First-principles data

A neutral As interstitial in AuAsTe (P-1) (30-atom cell, from the pure elements) was studied in r2SCAN (remark: doubtful: it includes the strain energy of another functional's geometry), where its defect formation enthalpy ΔHf equals 1.34 eV.
anti-PbCl2-type dicesium sulfide(001) surface (15.4 Å thick film) was studied in HSE06, where its mean nearest-neighbor separation equals 3.399 Å, its film thickness (nucleus to nucleus) equals 14.17 Å and its minimum nearest-neighbour distance equals 3.341 Å.